Computed values

Cu1 Sr2 (C2/m), (010) surface plane, 4.3 Å thick layer by r2SCAN+D3(BJ)-ATM (remark: doubtful) => density of states within about 0.2 eV of the Fermi level 0.753 states/eV per atom
B2 Ca1 Ir2, slab cut parallel to the (010) plane, ~9 Å thick, outermost Ca replaced by Gd by HSE12s => magnetic moment 0.71 μB/atom
GdNi4Ge (Cmmm) by HSE06 => volume 14.0 Å³/atom
Mo1 Nb10 (C2/m), neutral interstitial O atom (O(i)), supercell of 33 atoms, under niobium-rich conditions by HSE06 (remark: doubtful: it includes the strain energy of another functional's geometry) => formation energy -4.15 eV